Calculated properties

Sc2Zr (space group Cmcm, orthorhombic) was studied in r2SCAN meta-GGA, where its real permittivity ε′ at 633 nm equals -1.1 and its Im(ε) at 633 nm equals 24.

ScZr5C6 (space group C2/m, monoclinic) was studied in r2SCAN meta-GGA, where its real permittivity ε′ at 633 nm equals -1.0 and its Im(ε) at 633 nm equals 13.